According to LAK on r²SCAN geometries, an O atom (bonded to 3 In and 1 Zn at 1.96 to 2.22 Å) in amorphous InGaZnO_x (In/Ga/Zn molar ratio 5/1/6) (defect-free, melt-quenched sample 7) (remark: such values missed their lab check; a learned potential made the glass) has a nuclear quadrupole coupling constant C_Q of ¹⁷O of 3.27 MHz. According to LAK on r²SCAN geometries, an O atom (bonded to 4 Zn; 3.47 Å from the defect) at an O vacancy (charge +2; the missing O was bonded to 4 Zn; nearest metals Zn at 1.8 Å, Zn at 1.9 Å, Zn at 2.0 Å, Zn at 2.1 Å and Zn at 3.0 Å) in amorphous In-Zn-O with In:Zn = 1:3 (remark: such values missed their lab check; a learned potential made the glass) has a nuclear quadrupole coupling constant C_Q of ¹⁷O of 2.63 MHz. According to r2SCAN meta-GGA, an O atom (bonded to 2 In and 1 Ga; 3.65 Å from the defect) at an O vacancy (charge +2; the missing O was bonded to 2 In and 1 Ga; nearest metals In at 1.4 Å, In at 2.5 Å, Zn at 2.9 Å, Ga at 3.0 Å and Zn at 3.3 Å) in amorphous In-Ga-Zn oxide (In:Ga:Zn = 5:1:3) (remark: such values missed their lab check; a learned potential made the glass; includes a lasting rearrangement of the glass) has a nuclear quadrupole coupling constant C_Q of ¹⁷O of -2.92 MHz and an EFG asymmetry parameter η of 0.70. At the r²SCAN with semicore states level, an O atom (bonded to 2 In and 1 Ga at 1.90 to 2.15 Å) in amorphous In-Ga-Zn oxide (In:Ga:Zn = 3:2:1) (defect-free, quenched sample 3) (remark: such values missed their lab check; a learned potential made the glass) shows a nuclear quadrupole coupling constant C_Q of ¹⁷O of 3.66 MHz. At the HSE06 on r²SCAN geometries level, an O atom (bonded to 2 In, 1 Ga and 1 Zn; to 1 In, 1 Ga and 1 Zn without the defect; 3.42 Å from the defect) at an O vacancy with one H 3.9 Å away (charge -1; as H on metal; the missing O was bonded to 1 In, 2 Ga and 1 Zn; the metals nearest to the vacant site are Zn at 1.5 Å, Ga at 1.8 Å, Ga at 2.1 Å, Zn at 2.6 Å and In at 3.6 Å) in amorphous In-Ga-Zn oxide (In:Ga:Zn = 2:3:1) (remark: such values missed their lab check; a learned potential made the glass; metals trap two of the electrons, and in HSE06 such forms are almost never as stable as charge +1) shows a nuclear quadrupole coupling constant C_Q of ¹⁷O of 3.67 MHz. According to r2SCAN meta-GGA, an O atom (bonded to 2 In, 1 Ga and 1 Zn; 2.82 Å from the defect) at an O vacancy holding one H (charge -1; as H on metal; the missing O was bonded to 2 In and 2 Zn; nearest metals Zn at 1.7 Å, Zn at 1.9 Å, In at 2.4 Å, Zn at 2.5 Å and Ga at 3.2 Å) in amorphous InGaZnO_x (In/Ga/Zn molar ratio 3/1/1) (remark: such values missed their lab check; a learned potential made the glass; it may ionize in a larger cell; metals trap two of the electrons, and in HSE06 such forms are almost never as stable as charge +1; includes a lasting rearrangement of the glass) has a nuclear quadrupole coupling constant C_Q of ¹⁷O of -2.60 MHz and an EFG asymmetry parameter η of 0.35. According to HSE06 on r²SCAN geometries, an O atom (bonded to 2 Ga and 2 Zn; 3.00 Å from the defect) at an O vacancy with one H 2.2 Å away (charge -1; as H on metal; the missing O was bonded to 1 Ga and 3 Zn; the metals nearest to the vacant site are Ga at 1.5 Å, Zn at 1.7 Å, Zn at 1.8 Å, Zn at 2.0 Å and Ga at 3.3 Å) in amorphous Ga-Zn oxide (Ga:Zn = 1:1) (remark: such values missed their lab check; a learned potential made the glass; metals trap two of the electrons) has a nuclear quadrupole coupling constant C_Q of ¹⁷O of -2.94 MHz. According to LAK on r²SCAN geometries, an O atom (bonded to 2 In and 1 Ga; 3.84 Å from the defect) at interstitial H (charge -1; as H on metal; nearest metals Ga at 1.5 Å, Ga at 2.2 Å, Ga at 2.6 Å, Ga at 3.2 Å and Ga at 3.3 Å) in amorphous In-Ga-O with In:Ga = 1:5 (remark: such values missed their lab check; a learned potential made the glass; usually not the lowest form at this charge) has a nuclear quadrupole coupling constant C_Q of ¹⁷O of -2.85 MHz. According to HSE06 on r²SCAN geometries, an O atom (bonded to 2 In and 1 Ga; 2.80 Å from the defect) at an O vacancy holding one H (charge +1; as H on metal; the missing O was bonded to 2 In and 1 Ga; nearest metals Ga at 1.9 Å, In at 2.3 Å, In at 2.6 Å, In at 3.2 Å and In at 3.4 Å) in amorphous In-Ga-O with In:Ga = 2:1 (remark: such values missed their lab check; a learned potential made the glass) has a nuclear quadrupole coupling constant C_Q of ¹⁷O of 6.71 MHz. At the LAK on r²SCAN geometries level, an O atom (bonded to 2 Ga and 2 Zn; 2.78 Å from the defect) at an O vacancy holding two H (charge +2; as one H on metal and a hydroxyl; the missing O was bonded to 4 Zn; nearest metals Zn at 1.9 Å, Zn at 2.0 Å, Zn at 2.4 Å, Zn at 2.7 Å and Zn at 3.5 Å) in amorphous Ga-Zn-O with Ga:Zn = 1:5 (remark: such values missed their lab check; a learned potential made the glass) shows a nuclear quadrupole coupling constant C_Q of ¹⁷O of -2.60 MHz. At the LAK on r²SCAN geometries level, an O atom (bonded to 1 Ga and 2 Zn; 3.48 Å from the defect) at an O vacancy holding one H (charge +1; as H on metal; the missing O was bonded to 2 Ga and 2 Zn; nearest metals Ga at 2.2 Å, Zn at 2.4 Å, Ga at 2.4 Å, Zn at 2.6 Å and Ga at 3.5 Å) in amorphous Ga-Zn-O with Ga:Zn = 2:1 (remark: such values missed their lab check; a learned potential made the glass) shows a nuclear quadrupole coupling constant C_Q of ¹⁷O of 4.87 MHz. According to LAK on r²SCAN geometries, an O atom (bonded to 4 Zn at 1.87 to 2.16 Å) in amorphous Ga-Zn-O with Ga:Zn = 1:2 (defect-free, melt-quenched sample 4) (remark: such values missed their lab check; a learned potential made the glass) has a nuclear quadrupole coupling constant C_Q of ¹⁷O of 1.85 MHz. At the r²SCAN with semicore states level, an O atom (bonded to 3 In at 2.12 to 2.20 Å) in amorphous InGaZnO_x (In/Ga/Zn molar ratio 4/1/1) (defect-free, melt-quenched sample 5) (remark: such values missed their lab check; a learned potential made the glass) shows a nuclear quadrupole coupling constant C_Q of ¹⁷O of 3.25 MHz. According to LAK on r²SCAN geometries, an O atom (bonded to 3 In and 1 Zn at 1.87 to 2.35 Å) in amorphous In-Zn-O with In:Zn = 2:1 (defect-free, melt-quenched sample 3) (remark: such values missed their lab check; a learned potential made the glass) has a nuclear quadrupole coupling constant C_Q of ¹⁷O of 1.84 MHz. According to LAK on r²SCAN geometries, an O atom (bonded to 1 In and 2 Zn; 2.88 Å from the defect) at an O vacancy with one H 3.4 Å away (charge -1; as H on metal; the missing O was bonded to 1 In, 1 Ga and 2 Zn; the metals nearest to the vacant site are In at 1.4 Å, In at 2.1 Å, In at 2.1 Å, Zn at 3.0 Å and Ga at 3.4 Å) in amorphous InGaZnO_x (In/Ga/Zn molar ratio 4/2/3) (remark: such values missed their lab check; a learned potential made the glass; metals trap two of the electrons, and in HSE06 such forms are almost never as stable as charge +1) has a nuclear quadrupole coupling constant C_Q of ¹⁷O of 4.04 MHz. According to LAK on r²SCAN geometries, an O atom (bonded to 2 In and 2 Zn; 2.67 Å from the defect) at interstitial H (charge -1; as a hydroxyl; nearest metals Zn at 2.5 Å, In at 2.5 Å, Zn at 2.5 Å, Zn at 2.6 Å and In at 2.7 Å) in amorphous InGaZnO_x (In/Ga/Zn molar ratio 2/1/3) (remark: such values missed their lab check; a learned potential made the glass; it may ionize in a larger cell; metals trap two of the electrons, and in HSE06 such forms are almost never as stable as charge +1) has a nuclear quadrupole coupling constant C_Q of ¹⁷O of -2.44 MHz.